| formula | space group | case | method | remark | result |
|---|---|---|---|---|---|
| wurtzite GaN | - | Al_{Ga}-Ca_{Ga} associate, charge 0, spin 1/2, about C1 symmetry, nucleus: Ga with 4 N at 1.92 to 1.98 Å, 1.98 Å from the atom with the most spin | HSE06 | - | quadrupole coupling eQVzz/h of ⁶⁹Ga 25.6 MHz; field-gradient asymmetry η 0.27; net spin on the atom (in its Voronoi cell) -0.006 electrons; net s spin on the atom (in its PAW sphere) -0.005 electrons; net p spin on the atom (in its PAW sphere) -0.011 electrons; net d spin on the atom (in its PAW sphere) 0.009 electrons |
| a-SiO₂ with a surface fluorine concentration of 4.1 at./nm² | - | etch step (*O)3SiF + ClF3(g) → (*O)2SiF2 + *OClF2 (ClF3 breaking the Si-O back bond), at the Si that starts bonded to F at 1.56, O at 1.61, O at 1.62 and O at 1.64 Å, whose 1.64 Å bond breaks, 1.45 nm² cell | transition-state theory on HSE06-D3(BJ)//r2SCAN+rVV10 with a ωB97M-V cluster correction | r2SCAN+rVV10 missed its lab check on barriers; a lower path may exist; one patch of a glass that a learned potential made; one site of one small amorphous model; the surface is metastable, as it has a lower form | log10 of the rate of crossing the barrier in s⁻¹ (from the gas at 1 Torr, per free site, 25 °C) -11.5; log10 of the rate of crossing the barrier in s⁻¹ (from the gas at 1 Torr, per free site, 250 °C) -6.4; log10 of the rate of crossing the barrier in s⁻¹ (from the gas at 1 Torr, per free site, 600 °C) -3.4; log10 of the rate constant of crossing the barrier in s⁻¹ (from the adsorbed state, 25 °C) -5.9; log10 of the rate constant of crossing the barrier in s⁻¹ (from the adsorbed state, 250 °C) 1.6; log10 of the rate constant of crossing the barrier in s⁻¹ (from the adsorbed state, 600 °C) 5.5 |
| CuAl2 | I4/mcm | cleavage on the (100) plane, C16 structure | r2SCAN | this method missed its lab check; leaves out plastic flow and lattice trapping | Griffith mode-I fracture toughness (lowest over the crack front's directions) 0.65 MPa m^0.5; Griffith mode-I fracture toughness (highest over the crack front's directions) 0.72 MPa m^0.5 |
| amorphous In-Ga-Zn oxide (In:Ga:Zn = 1:3:6) | - | Zn atom (bonded to 4 O; 2.65 Å from the defect) at interstitial H (charge +1; as a hydroxyl; nearest metals Zn at 2.4 Å, Zn at 2.4 Å, Zn at 2.6 Å, Ga at 2.8 Å and Zn at 2.8 Å) | HSE06 on r2SCAN geometries | such values missed their lab check; a learned potential made the glass; includes a lasting rearrangement of the glass | quadrupole coupling C_Q of ⁶⁷Zn -18.8 MHz |
| La₂O₃(0001) (hexagonal, bare surface) | - | ligand transfer O* + SF4 → O-SF3* + F*, which hands F to a top La atom (originally bonded to 6 O), 1.20 nm² cell | RPBE//r2SCAN+rVV10 | not checked against measurements | adsorption energy before reaction (negative if bound) -0.39 eV; reaction energy (from the separated reactants to the product) -0.84 eV; reaction energy (from the separated reactants to the product, at the best site found) -1.81 eV |
| amorphous In-Zn-O with In:Zn = 1:5 | - | O atom (bonded to 4 Zn at 1.92 to 2.11 Å) (the higher in coupling of 2 such), defect-free, quenched sample 6 | LAK on r2SCAN geometries | such values missed their lab check; a learned potential made the glass; the sign means little, as η is near 1 | quadrupole coupling C_Q of ¹⁷O 2.37 MHz |
| gaseous BMe2(CH2tBu) | - | name: dimethyl(neopentyl)borane | G0W0@ωB97X-D3(BJ)//ωB97X-D3(BJ) | - | binding energy of occupied level 13 (counted from the highest, with levels of like energy grouped) 17.9 eV |
| a-InGaZnO (In:Ga:Zn = 1:4:1) | - | O atom (bonded to 1 In, 1 Ga and 1 Zn; 2.94 Å from the defect) at interstitial H (charge -1; as H on metal; nearest metals Zn at 1.7 Å, In at 1.8 Å, Ga at 2.8 Å, Ga at 2.9 Å and Ga at 3.4 Å) | HSE06 on r2SCAN geometries | such values missed their lab check; a learned potential made the glass; usually not the lowest form at this charge | quadrupole coupling C_Q of ¹⁷O 6.06 MHz |
| fluorine-on-oxygen substitutional defect in amorphous indium-gallium-zinc oxide (In:Ga:Zn molar ratio of 2:3:1) | - | at an O site originally bonded to Ga at 1.86 Å, Ga at 1.87 Å, In at 2.30 Å | HSE06 | a learned potential made the glass; not checked against measurements; one site in one model; includes a lasting rearrangement of the glass | Fermi level, counted upwards from the conduction band minimum, at which the ion takes two electrons and parts into a neutral O vacancy and a distant ion (charge +1) 0.63 eV |
| sphalerite-structure AlN:(Be,Ti) with 4.17 at.% Be and 4.17 at.% Ti relative to all cations | - | stress-free, one quasi-random Al44Be2Ti2N48 cell | r2SCAN+rVV10 | not checked against measurements | energy relative to the wurtzite phase 57.6 meV per formula unit |
| amorphous Si₂N₂O surface bearing 1.7 NH₂ groups, 3.4 OH groups and 3.4 NH groups per square nanometer | - | etch step (*NH)2(*O)Si(OH) + H2O(g) → (*NH)(*O)Si(OH)2 + *NH2 (H2O breaking the Si-N back bond, with a neighbouring group of the surface as the proton's relay), at the Si that starts bonded to O at 1.62, O at 1.66, N at 1.70 and N at 1.73 Å, whose 1.73 Å bond breaks, 1.18 nm² cell | rev-vdW-DF2//r2SCAN+rVV10 | not checked against measurements; one patch of a glass that a learned potential made; one site of one small amorphous model; the surface is metastable, as it has a lower form | adsorption energy before reaction (negative if bound) -0.68 eV; reaction energy (from the separated reactants to the product, at the best site found) -0.85 eV |
| Dy₂O₃ | No. 206 | Sc_{Dy} defect, on the 8a site with 6 O neighbours at a mean 2.28 Å | DD-RSH-CAM | a further charge may be stable | only stable charge 0.00 e |